Computed values

With PBE0-D3(BJ)/SMD//B3LYP-D4, we obtain for the aqueous oxidation of the Si-Si bond of Si(SiH3)(CH3)(OH)-SiH3 (a cluster model of silicon with carbon) by peracetic acid (3 further explicit waters, etchant at 1 mol/L, multistep oxidation) (remark: this method missed its lab check) a G$_{rel}$ of the reactant complex (RC) at 25 °C, with the infinitely separated reactants set to zero of 18.2 kJ mol⁻¹, a G(TS1) − G(separated reactants) for Si–O formation at 25 °C of 100.7 kJ mol⁻¹, a ΔG(separated reactants → intermediate adduct) at 25 °C of 55.6 kJ mol⁻¹, a Gibbs free energy of TS2 (Si–O formation, Si–Si and O–O cleavage, H transfer) relative to the separated reactants at 25 °C of 77.1 kJ mol⁻¹ and a G(product complex) − G(separated reactants) at 25 °C of -498.1 kJ mol⁻¹. Calculations on scandium- and fluorine-doped tetragonal ZrO$_{2}$ (space group P42/nmc) with Sc on 12.5% of the cation sites and F on 6.25% of the anion sites (stress-free, one quasi-random Zr28Sc4O60F4 cell) with r2SCAN meta-GGA (remark: the same calculation in r2SCAN+rVV10 missed its lab check; the tetragonal cell has distorted in this method) yield an energy above the polar orthorhombic phase (Pca2_1) of 34.5 meV per formula unit. With r2SCAN+rVV10, we obtain for the band of the scissor of CH2 bonded to C and N (mixed with the antisymmetric deformation of CH3 bonded to N; antisymmetric deformation of CH3 bonded to C; the lower in wavenumber of 2 such; one mode per cell) at the reacting site after the step Hf(NEtMe)4 → Hf(NEtMe)3* + NEtMe* on bare α-quartz SiO2(0001), closed by siloxane bridges (1.4 nm² cell) (remark: not checked against measurements; the product may have lower forms) an I$_{IR}$ per cell (E ⊥ surface) of 0.2 km/mol. With RPBE//rev-vdW-DF2, we obtain for the surface reaction BH$_{3}$* + Cl* ⟶ BH$_{2}$* + HCl* on the Co(0001) slab (remark: not checked against measurements) a reaction energy at infinite separation of the adsorbed species of 1.59 eV.